First-principles data

Crystal	Symmetry	Case	lab value	Theory	Calculated electronic band gap [eV]
cubic TaRu3	#221	in the TaCo3 lattice	-	DFT-r2SCAN	0.00
Sn2ZnO3	-	ultrathin sheet	-	HSE03	2.99
tetragonal Pb2TiSnO6	#123	-	-	DFT-HSE06	3.33
monoclinic Ga5PAs4	#8	-	GaP0.2As0.8 (alloy, F-43m): band gap = 1.67 eV (polycrystal, 1e+17 carriers per cm³, 300 K, direct, electroreflectance)	HSE06@PBE	1.49